First-principles data

reaction Ru(dmpd)2* + O* → Ru(CH3C(CH)CHC(CH2)CH3)(dmpd)* + OH* on Ru(0001), dmpd: 2,4-dimethylpentadienyl / harmonic transition-state theory on RPBE//rev-vdW-DF2 (remark: a lower path, on which other bonds change too, may exist) / log10 of the forward rate constant in s⁻¹ (200 °C, per site at unit coverages) -2.3 / log10 of the forward rate constant in s⁻¹ (300 °C, per site at unit coverages) 0.5 / log10 of the forward rate constant in s⁻¹ (400 °C, per site at unit coverages) 2.4 / log10 of the backward rate constant in s⁻¹ (300 °C, per site at unit coverages) -10.2
iridium in Fm3̄m, La substitutional / PBEsol on r2SCAN geometries (remark: not checked against measurements; may not be converged with the cell's size) / solution energy (against bulk La) 1.85 eV
w-aluminum nitride, Zn interstitial, defect charge of +2 / DFT (r2SCAN) / distance from Zn to Al (the nearest Al) 2.33 Å / stretching force constant between Zn and Al (the nearest Al) 8.3 eV/Å² / distance from Zn to Al (the 2nd to 3rd nearest Al) 2.41 Å / stretching force constant between Zn and Al (the 2nd to 3rd nearest Al) 6.8 eV/Å² / distance from Zn to Al (the 4th to 5th nearest Al) 2.47 Å / stretching force constant between Zn and Al (the 4th to 5th nearest Al) 6.1 eV/Å²
the reaction IrF3* → IrF2* + F* on Si-terminated IrSi(011) (axes b < a < c) / rev-vdW-DF2 (remark: this method puts whole depositions too far uphill) / reaction energy (each species adsorbed separately) -0.98 eV
MoO₂* → MoO* + O* on Mo(110) precovered with 10.7 O/nm², 1.12 nm² surface supercell / rev-vdW-DF2 (remark: this method missed its lab check on clean surfaces' barriers; the layer rearranges into a higher form than its reference, and a lower one may exist; an adsorbed state may be short-lived; the layer has a lower arrangement that the search missed; the barrier may be too high, as the path starts above the reactants' lowest state; the saddle has no imaginary mode on a rigid slab; the barrier may be too low, as DFT didn't follow the whole path) / reverse activation barrier from the separately adsorbed products 1.54 eV
gas-phase cleavage of the parent ion Nb(O)H⁺ into the fragment ion NbO⁺ and atomic H / ωB97M-V//ωB97X-D3(BJ) (remark: not checked against measurements) / dissociation energy at 0 K 2.22 eV
nickel monoaluminide in Pm3̄m, Al-site Fe / PBEsol + defect scattering theory (remark: not checked against measurements; the functionals differ widely) / residual resistivity in the dilute limit 6.08 μΩ cm per at.%
antiparallel bilayer of MgCl2 on H-MoTe2 midway between AbA BaC and AbA CbA stacking, stacking sequence read from the bottom up, capital letters denote anions, lattice-matched by strain / optB86b-vdW (remark: not checked against measurements) / electrostatic potential step (vacuum above minus below) 163.4 mV
gaseous Ga(tBu), name: (tert-butyl)gallium / binary-encounter-Bethe (BEB) theory on Hartree-Fock orbitals with an ωB97M-V threshold (remark: not checked against measurements) / peak total electron-impact ionization cross section 14.5 Å² / electron energy at the peak of the ionization cross section 70 eV
α-cristobalite SiO₂(101) with 4.9 Q3 silanols (single Si-OH) per nm², reaction O-Ta(NMe2)4* + H → O-Ta(NMe2)3* + HNMe2 (ligand's removal by a hydrogen atom; following O-H* + Ta(NMe2)5 → O-Ta(NMe2)4* + HNMe2; the grafted Ta is bonded to one O of the surface), surface cell area 1.63 nm² / r2SCAN+rVV10 / H-N distance at the transition state (a bond that the reaction forms) 1.45 Å / Ta-N distance at the transition state (a bond that the reaction breaks) 2.27 Å / lower bound on the transition state's imaginary frequency 1254 cm-1
diamond cubic silicon, N substitutional, 1E20 defects/cc, defect charge +1, free-carrier scattering off / r2SCAN + T-matrix and Boltzmann transport (remark: this method missed its lab check on dopants that give free carriers) / lattice thermal conductivity at 200 K 206 W/(m K) / lattice thermal conductivity at 400 K 89.3 W/(m K) / lattice thermal conductivity at 600 K 58.0 W/(m K)
bare TiN(100), (2,4-dimethylpentadienyl)(ethylcyclopentadienyl)ruthenium adsorbed on a full inhibitor layer of aniline (bound by aniline → C6H6N* + ½ H2; 4.5 per nm²), 1.78 nm² cell, gas at 10 Pa / transition-state theory on rev-vdW-DF2//r2SCAN+rVV10 (remark: not checked against measurements; its electronic state is in doubt; with estimated vibrations) / log10 of the equilibrium fractional coverage by the intact molecule, ignoring reactions (250 °C) -11.3
amorphous InGaZnO4 of low density (5.53 g/cm³), O atom (neighbours Ga at 1.81 Å (which has 5 O), Zn at 1.93 Å (4 O), Zn at 1.96 Å (4 O); 3.48 Å from the defect) at an O vacancy holding one H (charge +1; as H on metal; the missing O was bonded to 1 Ga and 3 Zn; nearest metals Ga at 1.9 Å, Zn at 2.1 Å, Zn at 2.7 Å, Zn at 3.3 Å and Zn at 3.4 Å) / DFT (r2SCAN) (remark: such values missed their lab check; a learned potential made the glass) / quadrupole coupling C_Q of ¹⁷O -3.52 MHz / field-gradient asymmetry η 0.85
bixbyite indium oxide, Zn interstitial, q = +2, without phonon-carrier scattering / HSE06 (partly with r2SCAN force constants) + T-matrix and Boltzmann transport (remark: the same calculation in r2SCAN missed its lab check on dopants that give free carriers; the defect's scattering is probably a little low) / lattice thermal conductivity at 300 K (1e17 defects/cm³) 12.7 W/(m K) / lattice thermal conductivity at 300 K (1e18 defects/cm³) 12.7 W/(m K) / lattice thermal conductivity at 300 K (1e19 defects/cm³) 12.0 W/(m K) / lattice thermal conductivity at 300 K (1e20 defects/cm³) 8.85 W/(m K)
a-In-Ga-O (cation ratio In:Ga = 1:2), Ga atom (bonded to 6 O; to 5 O without the defect; 3.55 Å from the defect) at an O vacancy (charge +2; the missing O was bonded to 1 In and 2 Ga; nearest metals In at 1.9 Å, Ga at 2.0 Å, Ga at 2.1 Å, In at 3.3 Å and In at 3.4 Å) / LAK on r2SCAN geometries (remark: such values missed their lab check; a learned potential made the glass; includes a lasting rearrangement of the glass) / quadrupole coupling C_Q of ⁷¹Ga -7.9 MHz
O vacancy near the interface in HfO₂/SiO₂/Si(110), 1.6 Å into the amorphous SiO2 from interface 2, the first interface of SiO2 with HfO2, at a site bonded to 2 Si / hybrid DFT (HSE06) (remark: one site in one model; a metastable level; not converged with the cell's size; this method missed its lab check; includes rebonding) / mass-weighted displacement ΔQ between the charge states (+2/+1) 15.6 amu^½ Å
isolated system of one neutral sodium atom and one neutral sulfur atom, head-on approach along the lowest potential curve found, at the stated c.m. energy / scalar-relativistic Hartree-Fock (remark: not checked against measurements) / distance of closest approach (at 1 eV) 1.857 Å / distance of closest approach (at 3 eV) 1.699 Å / distance of closest approach (at 10 eV) 1.429 Å / distance of closest approach (at 30 eV) 1.101 Å / distance of closest approach (at 100 eV) 0.802 Å / distance of closest approach (at 300 eV) 0.591 Å
gas-phase dissociative electron attachment e⁻ + PMe → P + CH3⁻ / B2GP-PLYP-D3(BJ)//ωB97X-D3(BJ) (remark: not checked against measurements) / thermochemical threshold energy at 0 K 2.70 eV
atomic C adlayer on the Mo/Si-terminated (110) surface of tetragonal MoSi₂, 1.25 nm² surface supercell / rev-vdW-DF2 (remark: not checked against measurements) / mean formation energy per adsorbate (0.8 per nm², against CH4(g) and H2(g)) 1.41 eV / mean formation energy per adsorbate (2.4 per nm², against CH4(g) and H2(g)) 1.49 eV / mean formation energy per adsorbate (4.0 per nm², against CH4(g) and H2(g)) 1.80 eV
gas-phase reaction SiH2Br2 → SiHBr2 + H / a collision-limit estimate on CCSD(T)//PBE0-D3(BJ) (remark: not checked against measurements) / log10 of an upper bound on the high-pressure rate constant in s⁻¹ (200 °C) -24.5 / log10 of an upper bound on the high-pressure rate constant in s⁻¹ (300 °C) -17.2 / log10 of an upper bound on the high-pressure rate constant in s⁻¹ (400 °C) -12.1
reaction TiCp2* + H* → Ti(Cp)* + CpH* on Si-terminated C54-TiSi2(111) / rev-vdW-DF2 (remark: the saddle is only one stage's, and another may be higher; DFT didn't follow the whole path) / Ti-C distance in the transition state (breaking bond) 2.51 Å / C-H distance in the transition state (forming bond) 1.10 Å / magnitude of the transition state's imaginary frequency (rigid slab) 66 cm-1 / net Bader charge on the adsorbate in the transition state 0.20 e / zero-point correction to the forward barrier 0.05 eV
the reaction TaCl5* + AlCl2* → TaCl4* + AlCl3* on Al-terminated Al3Ta(110) / rev-vdW-DF2 (remark: this method missed its lab check) / activation barrier from the separately adsorbed reactants 0.10 eV
water attack on a Si(OH)₃-CH₂SiH₃ cluster representing SiC or SiCO with Si–C bond rupture in aqueous medium, no further explicit waters, etchant at 1 mol/L, direct path with no adduct / ωB97M-V/SMD//B3LYP-D4 (remark: this method missed its lab check; the change with temperature is unreliable) / Gibbs energy barrier at 80 °C (largest rise from the reactants or any minimum reached first) 211.9 kJ/mol / log10 of the Eyring rate per bond in s⁻¹ (80 °C, in pure water) -18.5 / Gibbs energy barrier at 160 °C (largest rise from the reactants or any minimum reached first) 220.5 kJ/mol / log10 of the Eyring rate per bond in s⁻¹ (160 °C, in pure water) -13.6
a-In-Zn-O (cation ratio In:Zn = 1:1), In atom (neighbours O at 2.05, 2.08, 2.14, 2.19 and 2.29 Å; nearest metal Zn at 2.97 Å; 2.9 Å from the defect) at interstitial H (charge 0; as H on metal; nearest metals Zn at 1.8 Å, Zn at 1.8 Å, In at 2.9 Å, In at 3.0 Å and Zn at 3.2 Å) / DFT (r2SCAN) (remark: a learned potential made the glass; the structure isn't a minimum in HSE06; this form is never the stable one in HSE06) / net s spin on the atom (in its PAW sphere) -0.002 electrons / net p spin on the atom (in its PAW sphere) -0.003 electrons / net d spin on the atom (in its PAW sphere) 0.000 electrons